Simulation summary

DFT-HSE06 run on FeAl3 (P42/mnm) finished: computed band gap E_g = 0.66 eV
DFT-r2SCAN run on TiTa3C4 (Pm-3m) finished: computed band gap E_g = 0.00 eV
DFT-r2SCAN run on δ-TaN finished: computed band gap E_g = 0.00 eV [measured: band gap = 0 eV (NaCl type, a metal, no gap)]
DD-RSH-CAM with spin-orbit coupling run on normal spinel MgIn2S4 finished: computed band gap E_g = 3.32 eV